According to r2SCAN, Pca2₁ HfO2 with Al on 3.12% and Ta on 3.12% of the cation sites (zero stress, single Hf30AlTaO64 SQS, homogeneous polarization switching via Pbcm, O ions crossing the cation planes) (remark: not checked against measurements) has an activation barrier for ferroelectric switching of 176.7 meV per formula unit, a ΔE(reversed − initial), same dopant site occupancy of -1.9 meV per formula unit and a spontaneous polarization P_s (half the switched charge along c) of 72.4 μC/cm².